Task: estimate the DFT (r2SCAN) result for AgGa2ZrO6 [P21/c].
Answer: maximum local magnetic moment 0.30 μB, μ0M 0.00 T and energy of the lowest non-ferromagnetic order relative to the ferromagnetic state -27 meV per magnetic atom

Q: What does DFT (r2SCAN) give for Ta₃Mn₂GaN [Fd-3m, No. 227]?
A: The maximum local magnetic moment is 2.75 μB, the μ0M is 0.00 T, the magnitude of the spin polarization at the Fermi level is 0.00 % and the energy of the lowest non-ferromagnetic order relative to the ferromagnetic state is -33 meV per magnetic atom.

Task: estimate the DFT (r2SCAN) result for Ca₅Cr₃O₁₃ [P6₃/m, No. 176].
Answer: maximum local magnetic moment 0.53 μB, μ0M 0.08 T, magnitude of the spin polarization at the Fermi level 100 % and energy of the lowest non-ferromagnetic order relative to the ferromagnetic state 4 meV per magnetic atom

Q: What does DFT (r2SCAN) give for LaNiMn₂N₃ [P2₁2₁2₁, No. 19]?
A: The maximum local magnetic moment is 2.86 μB, the μ0M is 0.00 T and the magnitude of the spin polarization at the Fermi level is 0.00 %.

Task: estimate the DFT (r2SCAN) result for Zn2InRuO6 [R3].
Answer: maximum local magnetic moment 1.56 μB, μ0M 0.00 T and energy of the lowest non-ferromagnetic order relative to the ferromagnetic state -23 meV per magnetic atom

Q: What does DFT (r2SCAN) give for TmCrGe [Pnma, No. 62] (remark: 4f moments left out)?
A: The maximum local magnetic moment is 3.48 μB, the μ0M is 0.00 T, the magnitude of the spin polarization at the Fermi level is 0.00 % and the energy of the lowest non-ferromagnetic order relative to the ferromagnetic state is -301 meV per magnetic atom.

Task: estimate the r2SCAN+U result for NdFeO₃ [Pnma, No. 62] (remark: 4f moments left out).
Answer: maximum local magnetic moment 3.93 μB, μ0M 0.00 T and energy of the lowest non-ferromagnetic order relative to the ferromagnetic state -228 meV per magnetic atom
In the lab, NdFeO3 (Pnma) shows an ordered moment of 4.57 μB (for Fe, 43 K) and a saturation magnetisation of 0.006195 T (weak ferromagnetism of canted antiferromagnet).

Task: estimate the DFT (r2SCAN) result for inverse Heusler Ti₂FeAl.
Answer: maximum local magnetic moment 2.32 μB, μ0M 0.20 T and magnitude of the spin polarization at the Fermi level 99 %

Task: estimate the DFT (r2SCAN) result for Co2AsP [P21/m].
Answer: maximum local magnetic moment 0.35 μB and magnitude of the spin polarization at the Fermi level 48 %

Q: What does DFT (r2SCAN) give for TiCrAs [Pnma, No. 62]?
A: The maximum local magnetic moment is 2.64 μB, the μ0M is 0.00 T, the magnitude of the spin polarization at the Fermi level is 0.00 % and the energy of the lowest non-ferromagnetic order relative to the ferromagnetic state is -227 meV per magnetic atom.

Task: estimate the r2SCAN+U result for SrAcFePaO₆ [Pc, No. 7] (remark: the magnetic order is undecided).
Answer: maximum local magnetic moment 3.46 μB, μ0M 0.00 T and energy of the lowest non-ferromagnetic order relative to the ferromagnetic state 0.0 meV per magnetic atom

Task: estimate the r2SCAN+rVV10 result for NiMnS₂ [I-42d, No. 122].
Answer: maximum local magnetic moment 3.92 μB, μ0M 0.48 T and magnitude of the spin polarization at the Fermi level 100 %